r²SCAN gives Ga_Si–O_C in 4H-carborundum (4H structure, charge state 0, defect point group C1) an average O–Si bond length over 2 bonds to the defect O of 1.769 Å and a total spin magnetic moment of 1 μ_B.

r2SCAN-D4/SMD//B3LYP-D4 predicts that Si-Si bond oxidation in an aqueous medium with HO2⁻ as the oxidant (silicon represented by a SiH(SiH3)2-SiH3 cluster) (multistep oxidation pathway, [etchant] = 1 M, without additional explicit water) (remark: this method missed its lab check; with so few waters the separated reactants lie too high, so the etchant seems too reactive) has a free energy of the pre-reaction complex with respect to the isolated reactants at 25 °C of 21.3 kJ/mol, a G(adduct intermediate) − G(separated reactants) at 25 °C of -16.3 kJ/mol, a TS2 free energy at 25 °C referenced to infinitely separated reactants (Si-O bond making, Si-Si and O-O bond breaking) of -16.1 kJ/mol and a free energy of the product complex with respect to the isolated reactants at 25 °C of -499.0 kJ/mol.

rev-vdW-DF2//r2SCAN+rVV10 predicts that the reaction CCTBA → CO* + C11H10Co2O5* (dissociative adsorption) on clean Mo(110) (1.12 nm² supercell) (remark: r2SCAN+rVV10 missed its lab check on barriers; a lower path may exist; the saddle may be that of another motion) has a transition-state energy relative to the adsorbed state of 0.51 eV, a TS energy vs. separated reactants of -4.90 eV and an E_a,rev of 0.20 eV.

rev-vdW-DF2 predicts that a parallel bilayer of CdI2-type ZnBr2 on SnSe2 sliding from AbC AbC to AbC BcA stacking (stacking written from the bottom layer up, anion sites capitalized, lattice mismatch fully accommodated by strain) (remark: not checked against measurements; sensitive to the choice of valence shells) has an interlayer binding energy per unit area in AbC AbC stacking of 14.79 meV/Å^2, a sliding barrier relative to AbC AbC stacking of 17.36 meV per unit cell, an interlayer sliding barrier per area (AbC AbC start) of 1.389 meV/Å^2, a sliding barrier out of AbC BcA stacking of 8.59 meV per unit cell and a max. interlayer shear stress τ_max leaving AbC AbC stacking order of 285 MPa.

LAK on r2SCAN geometries predicts that an O atom (bonded to 2 In, 1 Ga and 1 Zn; to 1 In and 3 Zn without the defect; 2.76 Å from the defect) at an O vacancy with one H 3.5 Å away (charge -1; as H on metal; the missing O was bonded to 1 In and 3 Zn; the metals nearest to the vacant site are In at 1.6 Å, In at 1.8 Å, Zn at 2.0 Å, Zn at 3.6 Å and In at 3.9 Å) in amorphous InGaZnO4 cooled from the melt at 270 K/ps (remark: such values missed their lab check; a learned potential made the glass; metals trap two of the electrons, and in HSE06 such forms are almost never as stable as charge +1; includes a lasting rearrangement of the glass) has a nuclear quadrupole coupling constant C_Q of ¹⁷O of 2.87 MHz.

G0W0@ωB97X-D3(BJ)//ωB97X-D3(BJ) predicts that gaseous GaMe(OMe) (name: methoxo(methyl)gallium) (remark: not checked against measurements) has a negative of the energy of occupied level 1 relative to vacuum, counted from the highest, degenerate levels grouped of 7.7 eV, a negative of the energy of occupied level 2 relative to vacuum, counted from the highest, degenerate levels grouped of 10.2 eV, a negative of the energy of occupied level 3 relative to vacuum, counted from the highest, degenerate levels grouped of 10.8 eV, a negative of the energy of occupied level 4 relative to vacuum, counted from the highest, degenerate levels grouped of 11.6 eV, a negative of the energy of occupied level 5 relative to vacuum, counted from the highest, degenerate levels grouped of 12.4 eV and a negative of the energy of occupied level 6 relative to vacuum, counted from the highest, degenerate levels grouped of 14.2 eV.

HSE predicts that an As vacancy near the heterointerface of In0.5Ga0.5P grown pseudomorphically on GaAs(001) (in GaAs, 2.1 Å from interface 1, bonded to 4 Ga atoms) (remark: one site in one model; this method missed its lab check) has an a_iso (69Ga, atom with the most spin, q = +2) of 231.8 MHz.

HSE06 on r2SCAN geometries gives an In atom (bonded to 6 O; 3.09 Å from the defect) at an O vacancy (charge +2; the missing O was bonded to 2 Ga and 1 Zn; nearest metals Ga at 1.8 Å, Zn at 1.9 Å, Ga at 2.7 Å, In at 3.1 Å and Zn at 3.1 Å) in amorphous In-Ga-Zn oxide (In:Ga:Zn = 1:3:6) (remark: such values missed their lab check, which had only other elements; a learned potential made the glass) an indium-115 quadrupolar coupling C_Q of 357 MHz.

HSE predicts that As on Se's site in free-standing monolayer PdSe2 (pentagonal) (remark: such values missed their lab check) has an ε(0/-1) − E_v of 1.39 eV, an E_c − ε(0/-1) of 0.82 eV and a defect level ε(0/-1) with respect to the vacuum level of -4.58 eV.

optB86b-vdW gives a bilayer of GaSe-type In2SeTe (Se-In-In-Te from the bottom) on GaSe-type In2SeTe (Te-In-In-Se from the bottom) in AbbA BccB stacking (sites lettered from the bottom, anions in capitals) (remark: not checked against measurements) a potential step (top vacuum minus bottom vacuum) of 18.3 mV, a wavenumber of the rigid-layer shear mode of 14.0 cm^-1, an interlayer breathing mode of rigid layers of 22.5 cm^-1 and an average electrostatic potential at the top-layer atoms relative to the bottom-layer atoms of 16.2 mV.

r2SCAN+rVV10 predicts that a substrate-free TiO2 film (tetragonal rutile, P42/mnm) with (101) orientation and 6 layers of cations (2×1 surface cell, 1 × (3 oxygen atoms replaced by 2 nitrogen atoms) on each face per 50 Å² cell) (remark: the same calculation in HSE06 missed its lab check; the k-mesh can miss a band edge) has a depth of the bulk valence band maximum below the average of the two surface vacuum levels of 7.40 eV.

r2SCAN+rVV10 gives the reaction Si-CH3 + H2S → Si-SH + CH4 of one molecule with one Si-CH3 bond in amorphous Si40C44H60 (SiC:H, [H] = 42 at.%) (attack at Si in 4-fold C coordination, breaking a typical 1.89 Å bond to C, which has 3 H and 1 Si nearest neighbors and bond angles of 111°, 111° and 112° with that bond) (remark: not checked against measurements; the glass is a bond-switching model) an initial-state energy (molecule next to the bond) referenced to the free gas and the bare glass of 0.83 eV.

RPBE ΔSCF on r2SCAN+rVV10 geometries predicts that an O atom (bonded to H, and to 3 Co of the surface) of intact adsorbed OH on clean Co(0001) (coverage 1.19 × 10¹⁴ cm⁻²) has an O 1s binding energy (referenced to the Fermi level, calibrated to one measured line) of 531.67 eV.

r2SCAN molecular dynamics predicts that the recoil ejection of H from the surface of GaN(10-10) with a single F on each outermost Ga and a single H on each outermost N (H knocked outward at 0° to the surface normal, starting 0.65 Å below the highest atom, 1 H-N bond to the substrate, 0.99 nm² supercell at 0 K) (remark: not checked against measurements; from the kinematics of one elastic head-on hit from behind, so not a sputtering threshold) has a kinematic minimum of the He ion energy for producing the threshold recoil of 8.29 eV, a kinematic minimum of the Ne ion energy for producing the threshold recoil of 29.4 eV, a kinematic minimum of the Ar ion energy for producing the threshold recoil of 55.5 eV, a kinematic minimum of the Kr ion energy for producing the threshold recoil of 113 eV, a kinematic minimum of the Xe ion energy for producing the threshold recoil of 176 eV and a lowest primary electron energy able to impart the threshold recoil of 2.44 keV.

HSE predicts that Ag_Zn–Li_Zn in wurtzite zinc monoxide (charge -1, spin 1/2, about Cs symmetry, nucleus: O with 3 Zn at 1.93 to 1.97 Å and 1 Ag at 2.09 Å, 2.09 Å from the atom with the most spin) has a site-projected net spin of p character (PAW sphere) of 0.082 electrons.

HSE gives interstitial O atom in the vicinity of the a-HfO2/a-InGaZnO4 interface (3.8 Å deep into amorphous HfO2 (interface 1), Q = +2 bonded to 3 Hf, Q = -2 bonded to 1 Ga + 2 Hf + 1 In) (remark: one site in one model; the defect moves or rebonds away from this site; this method missed its lab check) an a_iso (17O, atom with the most spin, q = -1) of -60.7 MHz.